At the SCAN level, La2 Mg1 Y1 (P4mm) ((001) plane strained biaxially by +1.6%, remaining dimensions unchanged) shows a D(E) averaged from about 0.2 eV below to about 0.2 eV above E$_{F}$ of 1.290 states/eV per atom, a mean Fermi speed of 2.837 10⁵ m/s, a strain energy of 2.906 meV atom⁻¹ and an average in-plane normal stress (+ tensile, − compressive) of 0.997 GPa.

At the r²SCAN+D3(BJ)-ATM level, RbP3 (I4/mcm) shows a mean atomic volume of 32.6 Å3/atom.

According to DFT-PBEsol, As1 Cu3 Te4 (P$\bar{4}$3m) (P = 0.5 GPa) has a D(E) averaged from about 0.2 eV below to about 0.2 eV above E$_{F}$ of 0.468 states/eV per atom.

At the r²SCAN+D3(BJ) level, C1 Nb2 S1 Te1 (Cm) shows a mean atomic volume of 17.6 Å3/atom.